Task: estimate the DD-PBE0 on HSE06 geometries result for a beryllium dopant on a silicon site (BeSi) in quartz (SiO₂) (P3₂21, #154) (charge -1, spin 1/2, about C1 symmetry, nucleus: O with 1 Si at 1.61 Å and 1 Be at 1.65 Å, with the most spin).
Answer: a_iso(¹⁷O) -56.3 MHz, A_dip(¹⁷O) (A∥ = A_iso + 2A_dip) -84.2 MHz and integrated spin magnetization in the atom's Voronoi volume 0.521 electrons

Q: What does HSE06 give for Mn on Hf's site in monoclinic HfO2 (P21/c) (charge -1, spin 2, about C1 symmetry, nucleus: O with 3 Hf at 2.06 to 2.11 Å, 2.72 Å from the atom with the most spin)?
A: The a_iso(¹⁷O) is -2.16 MHz, the A_dip(¹⁷O) (A∥ = A_iso + 2A_dip) is -1.02 MHz, the ¹⁷O quadrupole coupling constant is 2.05 MHz, the η_Q is 0.31, the integrated spin magnetization in the atom's Voronoi volume is 0.015 electrons and the s-orbital spin population in the atom's PAW sphere is 0.001 electrons.

Task: estimate the PBEsol on HSE06 geometries result for a hydrogen–hydrogen defect pair (Hᵢ–Hᵢ) in corundum (Al₂O₃) (charge -1, spin 1/2, about C1 symmetry, nucleus: O with 4 Al at 1.86 to 1.95 Å and 1 H at 2.03 Å, 2.03 Å from the atom with the most spin) (remark: this charge is never the stable one).
Answer: a_iso(¹⁷O) -36.6 MHz, A_dip(¹⁷O) (A∥ = A_iso + 2A_dip) -9.38 MHz, ¹⁷O quadrupole coupling constant 2.00 MHz and integrated spin magnetization in the atom's Voronoi volume 0.054 electrons